DFT results

[r²SCAN] beta-Si3N4, germanium at the silicon position next to a nitrogen-site vacancy, at the N site with 3 Si neighbors (average distance 1.74 Å), spin moment 0 μB in the +1 charge state and 1 μB in the 0 charge state, with the 0 charge state in a metastable structure (remark: such values missed their lab check): relaxation energy (charge +1, from the geometry of charge 0) = 0.80 eV, Huang Rhys factor (charge +1, from the geometry of charge 0) = 18, effective phonon energy (charge +1, along the +1/0 configuration coordinate) = 36 meV, relaxation energy (charge 0, from the geometry of charge +1) = 0.80 eV, Huang Rhys factor (charge 0, from the geometry of charge +1) = 18, effective phonon energy (charge 0, along the +1/0 configuration coordinate) = 36 meV
[HISS] monoclinic HfO2, native oxygen interstitial, spin magnetic moments of 0 and 1 μB in charge states +2 and +1, respectively (remark: a lower electronic state was found; such values missed their lab check): relaxation energy (charge +2, from the geometry of charge +1) = 2.26 eV, Huang Rhys factor (charge +2, from the geometry of charge +1) = 38, effective phonon energy (charge +2, along the +2/+1 configuration coordinate) = 57 meV, relaxation energy (charge +1, from the geometry of charge +2) = 4.55 eV, Huang Rhys factor (charge +1, from the geometry of charge +2) = 160, effective phonon energy (charge +1, along the +2/+1 configuration coordinate) = 28 meV